Computed values

- GaTaTe [P4/nmm]: r2SCAN meta-GGA cell volume per atom 21.8 Å^3/atom
- Ce11BiO24 [No. 164]: r2SCAN meta-GGA cell volume per atom 13.4 Å^3/atom
- ZrCuH [No. 129]: r2SCAN meta-GGA cell volume per atom 12.2 Å^3/atom
- Rh3GaSb [No. 129]: r2SCAN meta-GGA cell volume per atom 16.3 Å^3/atom
- CdGa15As15Po [No. 8]: r²SCANh cell volume per atom 23.4 Å^3/atom
- BaRhPdInSn [No. 129]: r2SCAN meta-GGA cell volume per atom 24.1 Å^3/atom
- Li16Zn8Ge8O31(O2) [No. 1]: r2SCAN meta-GGA cell volume per atom 10.8 Å^3/atom
- Ba7V4O17 [R-3m]: HSE06 hybrid DFT cell volume per atom 18.2 Å^3/atom
- Co7Ge2Si16 [No. 166]: r2SCAN meta-GGA cell volume per atom 13.7 Å^3/atom
- Cd27Be6Ga2S35 [No. 1]: r²SCANh cell volume per atom 22.8 Å^3/atom
- La3Lu2Ga3O12 [No. 230]: r2SCAN meta-GGA cell volume per atom 13.9 Å^3/atom
- FeCo2Ge2As4 [P21/c]: r2SCAN meta-GGA cell volume per atom 15.7 Å^3/atom
- Hg3In2As4Se12 [No. 112]: r²SCAN+rVV10 cell volume per atom 30.9 Å^3/atom
- Hf2Co3Al [No. 166]: r2SCAN meta-GGA cell volume per atom 14.2 Å^3/atom
- orthorhombic CaFeO3: r²SCAN+U cell volume per atom 10.7 Å^3/atom
- LiPa2TaO8 [No. 20]: r2SCAN meta-GGA cell volume per atom 13.8 Å^3/atom
- Zr3Fe5Al [P63/mmc]: r2SCAN meta-GGA cell volume per atom 15.2 Å^3/atom
- Zr7N8 [No. 164]: r2SCAN meta-GGA cell volume per atom 12.8 Å^3/atom
- Zn4BeS5 [No. 119]: r²SCAN+rVV10 cell volume per atom 18.3 Å^3/atom
- NaGdBr4 [No. 13]: r2SCAN meta-GGA cell volume per atom 33.1 Å^3/atom
- ordered IrTe1.5Se1.5 [No. 148]: r²SCAN+rVV10 cell volume per atom 24.4 Å^3/atom
- La2N3H3 [No. 70]: r2SCAN meta-GGA cell volume per atom 14.6 Å^3/atom
- GeSi3O [P3]: r2SCAN meta-GGA cell volume per atom 18.5 Å^3/atom
- Ti3Pt2C2 [No. 166]: r2SCAN meta-GGA cell volume per atom 12.6 Å^3/atom
- Ta4SiB4 [Immm]: r2SCAN meta-GGA cell volume per atom 11.3 Å^3/atom
- NaMg2Zr2TaN6 [No. 70]: r2SCAN meta-GGA cell volume per atom 11.3 Å^3/atom
- Ti13P2S27 [No. 1]: HSE06+D3 cell volume per atom 17.9 Å^3/atom
- SrLu2Y9Zn2S10 [No. 129]: r2SCAN meta-GGA cell volume per atom 21.9 Å^3/atom
- Pa4N6Te [No. 139]: r2SCAN meta-GGA cell volume per atom 16.3 Å^3/atom
- Y4Pt9Al24 [No. 2]: r2SCAN meta-GGA cell volume per atom 16.9 Å^3/atom
- PaB2C [No. 51]: r2SCAN meta-GGA cell volume per atom 11.3 Å^3/atom
- Pd7Sc2Nb12Mo8Se8S32 [No. 160]: r2SCAN meta-GGA cell volume per atom 18.9 Å^3/atom